| Crystal | System | Functional | Core-level Ir 4f7/2 binding energy (from the Fermi level, calibrated to one measured line) [eV] | Core-level Ir 4f7/2 binding-energy shift (relative to the substrate's own line) [eV] |
|---|---|---|---|---|
| Ir(111) with one fcc-bound O atom per four top-layer Ir atoms (2×2 periodicity) | surface Ir atom (bonded to 9 Ir, and to O of the adsorbate; 1.2 Å below the adsorbate-free surface's top heavy atom) beside intact adsorbed O2, adsorbed at a surface density of 0.98 × 10¹⁴ per cm² | RPBE ΔSCF on r2SCAN+rVV10 geometries | 60.60 | -0.21 |